Computed values

Q: What does r²SCAN+rVV10 give for Ca6Mg2Cd [No. 136]?
A: The ΔH_f is -0.12 eV/atom.

Task: estimate the r²SCAN+rVV10 result for Li2ZnSiS4 [I-42m].
Answer: ΔH_f -1.15 eV/atom

Experimentally, Fe2O3 (R-3c) has a formation enthalpy of -824.2 kJ/mol, or -1.708 eV/atom (α, 298 K).
Q: What does r²SCAN+U+rVV10 give for alpha-ferric oxide?
A: The ΔH_f is -1.72 eV/atom.

Q: What does HSEsol give for Rb16K7AgRh8Cl48 [No. 164]?
A: The ΔH_f is -1.62 eV/atom.

Task: estimate the r2SCAN result for Nd2NiCoO6 [P21/c].
Answer: ΔH_f -2.50 eV/atom

Q: What does PBEsol give for Hf5Al2C3 [No. 166]?
A: The ΔH_f is -0.79 eV/atom.

Q: What does r2SCAN give for HfTaTe [No. 129]?
A: The ΔH_f is -0.51 eV/atom.

Task: estimate the r2SCAN result for Ti10GeSb6 [P-31m].
Answer: ΔH_f -0.62 eV/atom